Computed values

A niobium–silicon defect pair (NbHf–SiHf) in baddeleyite-type HfO2 (charge 0, spin 1/2, about C1 symmetry, nucleus: Hf with 7 O at 2.05 to 2.25 Å, 3.42 Å from the atom with the most spin) was studied in PBEsol on HSE06 geometries, where its spin-up minus spin-down electron count in the atom's Voronoi cell equals 0.011 electrons. C on Si's site next to Mg on Si's site in 4H-SiC (P63mc) (4H polytype, charge +1, spin 3/2, on the hexagonal site of Si and the quasi-cubic site of Si, about Cs symmetry, nucleus: C with 3 C at 1.42 to 1.55 Å, part of the defect, 2.71 Å from the atom with the most spin) was studied in r2SCAN on HSE06 geometries, where its spin-up minus spin-down electron count in the atom's Voronoi cell equals -0.025 electrons.